DFT results

Q: What does r2SCAN+rVV10 shifted to the HSE06 gap give for BaCdAsI (R-3m, rhombohedral)?
A: The long-wavelength refractive index is 2.66, the high-frequency dielectric constant is 7.08, the refractive index n (λ = 589 nm) is 2.98, the double refraction at long wavelengths is 0.175, the birefringence Δn at 589 nm is 0.169 and the direct absorption edge (α = 1 μm⁻¹) is 1.75 eV.

Task: estimate the r2SCAN+U result for ordered Mg0.5Cd0.5CoF4 (Cmmm, orthorhombic).
Answer: effective mass of electrons along the crystallographic b axis 0.54 m0, electron mass parallel to the c-axis 0.55 m0 and electron m* (∥ a) 0.56 m0